compound & space group & system & theory & remark & result \\
\hline
AgInSn & Amm2 & (010) surface, 3.5 Å film & PBE & doubtful: it includes the strain energy of another functional's geometry & surface formation energy 0.44 J/m^2 \\
HfZr2N3 & C2/m & (010) surface, 9.6 Å film & PBEsol & - & calculated bandgap 0.00 eV \\
GeO$_2$(001) & #205 & 4.8-Å-thick slab & HSE06@PBE & - & conduction band minimum below the vacuum level 6.26 eV \\
cesium vanadium bromide (CsVBr$_3$) & #194 & (11$\bar{2}$0) facet, 14.9-Å-thick slab & HSE06 & not the ground state & VBM depth below vacuum 4.77 eV \\
ordered CuIn$_{0.5}$Ga$_{0.5}$O$_2$ & #164 & - & revPBE+D3(BJ) & doubtful: the gap is so narrow that the bands may be inverted & m$_e$* 0.44 m_e \\
CsCl-type MgTl & - & Tl-site Sn (Sn$_{\mathrm{Tl}}$), with 12.5% tin & PBE+D3 & - & mean density of states in a window of roughly ±0.4 eV centred on E$_F$ 0.433 states/eV per atom \\
BiSbSeTe$_2$ & #8 & Te-site Br (Br$_{\mathrm{Te}}$) (site 1 of 4), 1-in-12 replacement & LDA & - & substitution energy -0.50 eV \\
ThGe2 & Cmcm & (001) surface, 6.0 Å film & PBEsol & - & surface formation energy 1.26 J/m^2 \\